Calculations on a neutral gallium vacancy in Zr2Ga intermetallic (I4/mcm, tetragonal) (under gallium-rich conditions) with r2SCAN meta-GGA yield a unrelaxed formation energy of 2.72 eV and a change of net moment of 0.0 μB. With r2SCAN meta-GGA, we obtain for a neutral vanadium vacancy in V4Al23 intermetallic (P63/mmc, hexagonal) (2a site (0, 0, 0), V-rich conditions) a unrelaxed formation energy of 2.36 eV and a change of net moment of 0.0 μB. Calculations on a neutral Ba vacancy in Ba2Mo3As3 (P-6m2) (site 1a at 0 0 0, Ba-rich) with r2SCAN meta-GGA yield a formation energy of 2.46 eV. With r2SCAN with HSE06 band edges, we obtain for substitutional lithium on the mercury site in AsGe2Hg2P3 (C2, monoclinic) (in the growth regime where the defect forms most readily) a formation energy with Fermi level in mid gap of 0.50 eV.